Calculated properties

O2 Sr1 Tl2 (R-3m, no. 166) by r2SCAN+D3(BJ) (remark: doubtful: two programs disagree under rev-vdW-DF2) -> lattice thermal conductivity κL along c at 300 K 0.778 W/m·K
I3 K1 Li2 (P-4m2, no. 115), under an applied pressure of 4 GPa by GGA-PBEsol -> lowest q = 0 optical phonon frequency ν_opt (minus sign if imaginary) 19.13 cm-1, mean electronic dielectric constant ε∞ 3.728, mean long-wavelength refractive index 1.931, ne − no 0.019
BaAs2B2O7 (R32) by N12-SX -> calculated band-gap energy 5.36 eV
Al1 Ba1 Ga1 Sn2 (I-4m2, no. 119) by r²SCAN -> formation energy from the elements -0.35 eV atom⁻¹